Simulation summary

trigonal Si3As4 (space group P31c, #159), biaxially strained by -3.6% in the (0001) plane, cell otherwise fixed | PBEsol | lowest optical phonon frequency at Γ (imaginary shown as negative): -89.76 1/cm
α-PbO2-type GeO2 (space group Pbcn) | PW91 | electron band mass: 0.20 m0
trigonal Sn3SSeTe (space group P3m1, #156) | PBEsol | lowest optical phonon frequency at Γ (imaginary shown as negative): 25.05 1/cm
Mn2GaAl (space group Pmmm), spins ferromagnetic | PBE | theoretical energy gap: 0.0 eV
trigonal AlCuRh (space group P3m1, #156) | PBE | electronic density of states at the Fermi level N(E_F): 0.474 states/eV per atom | average electron speed at the Fermi level: 5.378 10⁵ m/s
orthorhombic Bi2W3Sc3 (space group Amm2, #38), under 2 GPa pressure | r2SCAN | N(E) within ~0.2 eV of E_F: 0.858 states/eV per atom
monoclinic CoMnSb2As2 (space group Pm, #6), under 12 GPa pressure | LDA | N(E) within ~0.2 eV of E_F: 0.618 states/eV per atom | degree of spin polarisation around E_F: -44.89 % | largest local magnetic moment (spin contribution): 0.611 Bohr magnetons
HfSe2, two-dimensional crystal, uniaxial strain ε_yy = +0.8%, y in-plane and ⊥ shortest lattice vector | PBEsol | lowest optical phonon frequency at Γ (imaginary shown as negative): 97.17 1/cm